CaRuO4 (space group I41/amd), -3% biaxial strain in the (001) plane | r2SCAN (remark: doubtful) | energy relative to the unstrained cell: 14.06 meV/atom
Bi2O2ClBr, sheet, +2% biaxial strain in its plane | LDA | energy relative to the unstrained cell: 7.691 meV/atom | mean in-plane stress, positive in tension: 2.532 N/m
lithium hexahydridoplatinate(IV) (Li2PtH6) (space group Fm-3m), ε_[110] = -1%, uniaxial | PBEsol | energy relative to the unstrained cell: 0.241 meV/atom | uniaxial stress, positive in tension: -0.700 GPa
VCo (space group Pm-3m), ε_[111] = +3%, uniaxial | MEAM (force field) | energy relative to the unstrained cell: 6.777 meV/atom | uniaxial stress, positive in tension: 6.390 GPa
PdS2O5 (space group C2/c), (010)-plane biaxial strain: +2.4% | r²SCAN+rVV10 | energy relative to the unstrained cell: 0.587 meV/atom | mean in-plane stress, positive in tension: 0.461 GPa
Co3Pt (space group I4/mmm), uniaxial strain ∥ [001]: -4.5%, transverse dimensions constant | MACE-MPA-0 (machine-learned potential) | energy relative to the unstrained cell: 29.11 meV/atom | uniaxial stress, positive in tension: -17.51 GPa
ruthenium tetraoxide (RuO4) (space group C2/c), (001)-plane biaxial strain: +2% | r²SCAN+D3(BJ) | energy relative to the unstrained cell: 0.734 meV/atom | mean in-plane stress, positive in tension: 0.617 GPa
ordered BaZnGe0.5Sn0.5 (space group P-6m2), ε_[0001] = -3%, uniaxial | SevenNet-l3i5 (machine-learned potential) | energy relative to the unstrained cell: 2.289 meV/atom | uniaxial stress, positive in tension: -0.799 GPa
CoNi5Cu4 (space group P4/mmm), ε_[100] = -1.6%, uniaxial | EAM (force field) | energy relative to the unstrained cell: 2.008 meV/atom | uniaxial stress, positive in tension: -3.662 GPa
InGa2 (space group I4/mmm), ε_[100] = +3%, uniaxial | HSEsol (remark: doubtful: differences from other cells or methods may come from unequal k-meshes, smearings or other settings) | energy relative to the unstrained cell: -2.171 meV/atom | uniaxial stress, positive in tension: -1.084 GPa
Ba2Cu2AsSbF2 (space group P4mm), (001)-plane biaxial strain: -2.4% | PET-MAD-S 1.6 (machine-learned potential) | energy relative to the unstrained cell: 4.205 meV/atom | mean in-plane stress, positive in tension: -1.358 GPa
ilmenite-type zinc metagermanate, +3% shear deformation between [1-100] and [0001] | PBEsol | energy relative to the unstrained cell: 0.821 meV/atom | shear stress: 0.853 GPa